First-principles data

Compound  Theory  Remark  Mass density ρ<sub>m</sub> [g/cc]  Tensile modulus [GPa]  Mean cation coordination number  Average nearest-neighbor bond length [angstrom]  Formation energy per atom [eV/atom]
a-Zn<sub>0.62</sub>In<sub>0.24</sub>Ga<sub>0.14</sub>O<sub>x</sub>  r2SCAN+rVV10  a learned potential made the glass  5.937  96.4  4.53  2.025  -1.67
a-Nb<sub>0.45</sub>Ti<sub>0.28</sub>Ge<sub>0.18</sub>Si<sub>0.09</sub>O<sub>2.23</sub>  r2SCAN+rVV10  a learned potential made the glass  3.948  74.7  5.16  1.889  -2.77